Simulation summary

According to DD-PBE0 on HSE06 geometries, Si on Al's site next to a vacancy of Al in α-Al2O3 [R-3c] (charge -1, spin 1/2, about C1 symmetry, nucleus: Al with 6 O at 1.91 to 1.93 Å, part of the defect, 3.75 Å from the atom with the most spin) (remark: the isotropic part lacks core polarization) has an isotropic ²⁷Al hyperfine coupling a of -0.32 MHz and an axial ²⁷Al hyperfine coupling b (A∥ = a + 2b) of 0.37 MHz.